Simulation summary

optB88-vdW run on InAlZn2 in P4/mmm (remark: doubtful) finished: mean Fermi velocity = 10.06 10⁵ m/s